A surface O atom (bonded to H and 2 Ga; donating an H bond to O; 0.3 Å below the adsorbate-free surface's top heavy atom) beside reacted H2O2 (split into HO2 (on Zn) and H (on O)) on pristine am-InGaZnO$_4$ surface (surface concentration Γ = 0.86 nm⁻²) was studied in r2SCAN+rVV10 (remark: one small patch, and a learned potential made the glass; other products may be lower), where its internuclear distance of the oxygen-hydrogen bond equals 1.00 Å, its O-Ga bond length (min) equals 1.94 Å, its maximum bond distance r$_{max}$(O–Ga) equals 1.95 Å and its donated H-bond length (H···O) equals 1.73 Å.

Within HSE06 on r2SCAN geometries, a Ga atom (bonded to 4 O; 3.63 Å from the defect) at an O vacancy holding one H (charge +1; as H on metal; the missing O was bonded to 2 Ga and 2 Zn; nearest metals Ga at 1.7 Å, Zn at 2.5 Å, Zn at 2.7 Å, Zn at 3.4 Å and Ga at 3.6 Å) in amorphous GaZnO_x (Ga/Zn = 1/2) (remark: such values missed their lab check; a learned potential made the glass; includes a lasting rearrangement of the glass) is found to have a nuclear quadrupole coupling constant C_Q of ⁷¹Ga of 20.0 MHz.

Within r2SCAN+rVV10, BuNH2 adsorbed on TiN(111), with a full layer of NH in the places of the next N (molecular adsorbate, areal density 1.08 nm⁻²) (remark: not checked against measurements; an idealized termination) is found to have an E$_{ads}$ (negative for stable adsorption) of -0.57 eV.

An inhibitor layer of tris(dimethylamino)(methyl)silane (bound by SiMe(NMe2)3 + H* → SiC5H15N2* + C2H7N) on non-crystalline SiO$_2$ with 4.1 surface OH groups per square nanometer (1.45 nm² supercell) was studied in r2SCAN+rVV10 (remark: this method missed its lab check on layers' densities and losses; one patch of a glass that a learned potential made; the slab has a lower form), where its saturation coverage θ$_{sat}$ (filled until no sites remain or further molecules gain over 0.7 eV less than the first) equals 1.4 molecules per nm².

Within B2GP-PLYP-D3(BJ)//ωB97X-D3(BJ), the IrF$_2$Cl⁺ + F + 2e⁻ channel in electron ionization of gaseous IrF$_3$Cl (remark: not checked against measurements; a ground state's spin is unsure) is found to have a thermochemical threshold E$_{th}$(0 K) of 13.74 eV.

Within r2SCAN on HSE06 geometries, carbon substituting for nitrogen in wurtzite AlN (charge +1, spin 1, about C1 symmetry, nucleus: Al with 3 N at 1.84 to 1.87 Å and 1 C at 2.04 Å, 2.04 Å from the atom with the most spin) (remark: the isotropic part lacks core polarization) is found to have an isotropic ²⁷Al HFCC of -9.64 MHz and an axial part b of the aluminum-27 hyperfine interaction (A∥ = A$_{iso}$ + 2b) of 5.89 MHz.

the reaction Ru(C2H5)Cp(CO)2* → Ru(CH3CH)Cp(CO)2* + H* on Ru(10-11) was studied in RPBE//rev-vdW-DF2 (remark: this method puts whole depositions too far uphill), where its ΔE of reaction with adsorbates at infinite separation equals -1.14 eV.

Within HSE06 on r2SCAN+rVV10 geometries, a 180° domain wall of (010) orientation in ZrO$_2$ in its polar orthorhombic Pca2_1 structure (half-unit-cell shift of the polar layers, tetragonal pattern preserved, -2% biaxial strain transverse to the polar axis) (remark: not checked against measurements) is found to have a calculated bandgap (of a single domain, on the supercell's k-mesh) of 5.51 eV, a calculated bandgap (with the walls, on the supercell's k-mesh) of 5.45 eV, a valence band edge relative to the single-domain value of 0.08 eV and a CBO relative to a single domain of 0.02 eV.

Within LC-ωPBE-D3(BJ)/SMD//B3LYP-D4 with no outer waters, the aqueous conversion of C10H17N2O8⁺ (singlet, protonated at amine N ×2 and carboxyl O ×3) to C10H17N2O8⁺ (singlet, protonated at amine N and carboxyl O ×4) (ligand, in any protonation state: ethylenediaminetetraacetate) (remark: not checked against measurements) is found to have a ΔG⦵ at 25 °C of -0.8 kJ mol⁻¹.

Ti(CH3NCH2)(N(CH3)2)3 adsorbed on Si-terminated C54-TiSi2(111) was studied in optB88-vdW//rev-vdW-DF2 (remark: the same calculation in rev-vdW-DF2 missed its lab check), where its formation energy referenced to solid Ti and gas-phase CH$_4$, NH$_3$ and H$_2$ equals 4.03 eV.

Within scalar-relativistic MP2, a neutral V atom interacting with a neutral Kr atom in vacuum (pair energy minus the sum of the isolated-atom energies, lowest state found) (remark: not checked against measurements) is found to have a potential energy of interaction with the atoms 0.4 Å apart of 2727.5 eV, a potential energy of interaction with the atoms 0.45 Å apart of 1917.2 eV, a potential energy of interaction with the atoms 0.5 Å apart of 1394.1 eV, a potential energy of interaction with the atoms 0.6 Å apart of 802.5 eV, a potential energy of interaction with the atoms 0.7 Å apart of 492.0 eV and a potential energy of interaction with the atoms 0.8 Å apart of 308.3 eV.

Within transition-state theory on r2SCAN+rVV10 with RPBE's prefactor, a single Mo adatom on Co(0001) (remark: this method missed its lab check on barriers; functionals disagree on its spin) is found to have an adatom hop rate per path along the easy diffusion direction at 25 °C of 3.9e+08 s⁻¹, an adatom hop rate per path along the easy diffusion direction at 100 °C of 2.4e+09 s⁻¹, an adatom hop rate per path along the easy diffusion direction at 250 °C of 1.9e+10 s⁻¹ and an adatom hop rate per path along the easy diffusion direction at 400 °C of 5.8e+10 s⁻¹.